[DFT-HSE06] tetragonal Ti2CO (P4/mmm, No. 123) (remark: doubtful: it includes the strain energy of another functional's geometry): mixing energy relative to TiC and TiO in the Fm-3m structure = -132.9 meV per atom